DFT results

compound	symmetry	system	theory	remark	result
2H-WS2	P63/mmc	Bi on W's site, in the growth that favours it most, with chemical potentials relative to the elements of -1.13 eV for Bi and -2.74 eV for W	r2SCAN+rVV10 with HSE06 band edges	not converged with the cell's size; a lower state may be missing; not checked against measurements	formation energy at the VBM for charge state -1 5.18 eV; energy of defect formation with the Fermi level at the gap centre 4.39 eV
Ta cluster with 6 atoms on W(110)	-	non-reacted adsorption configuration	r2SCAN+rVV10	this method missed its lab check	energy of the heaped or upright form less the flat-lying form 1.34 eV
4H-SiC	-	point defect In_Si, most favourable atomic arrangement for each defect charge	r2SCAN meta-GGA	not checked against measurements	min eig(Pij), elastic dipole tensor, q = -1, EF − E_VBM = 0 (positive for expansion) 13.8 eV; intermediate principal component of the defect elastic dipole in charge state -1, Fermi energy at the valence-band maximum, positive for a defect that expands the host 13.8 eV; largest elastic dipole eigenvalue at charge -1, Fermi energy at the valence-band maximum (positive if the lattice expands) 17.9 eV
a-HfSiO4	-	reaction Si-O + H2O → Si-OH + H-O of one molecule with one Si-O bond, at one 1.59 Å bond between the attacked Si (bonded to 4 O) and the leaving O (bonded to 1 Si and 1 Hf, bond angle 117°), selected for its low transition state	PBE0-D3(BJ) on r2SCAN+rVV10 geometries	a learned potential made the glass	calculated zone-centre energy gap of the cell prior to the molecule's arrival 6.72 eV; calculated reactant-state energy gap of the cell at the Gamma point (molecule alongside) 6.81 eV
MgO	-	point defect Ag_i	r2SCAN meta-GGA	the spin is unsure; a lower state may be missing	number of singly occupied orbitals in the +3 charge state 0.0; number of singly occupied orbitals in the +2 charge state 1; number of singly occupied orbitals in the +1 charge state 0.0; number of singly occupied orbitals in the 0 charge state 1; number of singly occupied orbitals in the -1 charge state 0.0; on-site magnetic moment of Ag in the +2 charge state, integrated over the PAW sphere 0.33 Bohr magnetons
bare Cu(111)	-	reaction benzotriazole → C6H4N3* + H* (by C-H scission), 0.88 nm² cell	RPBE//r2SCAN+rVV10	r2SCAN+rVV10 missed its lab check on barriers	Ea from the adsorbed state 1.16 eV; transition-state level, with the zero of energy at the separated reactants 1.63 eV
gaseous Ca(allyl)⁻	-	singlet, anion of: (allyl)calcium	ωB97X-D3(BJ)	-	distance from the Ca centre to the nearest ligand C atom 2.634 Å; longest center-to-ligand Ca–C distance 2.654 Å
La + Bi system (two neutral atoms in free space)	-	lowest state found, referenced to the free atoms	scalar-relativistic PBE0	not checked against measurements; lacks spin-orbit coupling, which matters here	interaction energy at a separation of 2 Å 7.739 eV; interaction energy at a separation of 2.2 Å 1.901 eV; interaction energy at a separation of 2.4 Å -1.090 eV; interaction energy at a separation of 2.6 Å -2.330 eV